formula	symmetry	case	method	remark	activation energy of diffusion at a fixed vacancy concentration [eV]
cubic RhAl	Pm-3m	cadmium diffusion via vacancies, occupying the Al lattice site, associated with a missing Al atom	PBEsol on r²SCAN geometries	the same calculation in r2SCAN missed its lab check	2.25
cubic ZrC	Fm-3m	nickel diffusion via vacancies, occupying the Zr lattice site, associated with a missing Zr atom	PBEsol on r²SCAN geometries	the same calculation in r2SCAN missed its lab check; a lower path may be missing	1.82